- MnGeSe4 (P2/m, no. 10): OFR2 (remark: doubtful: it includes the strain energy of another functional's geometry) formation energy from the elements -0.4 eV per atom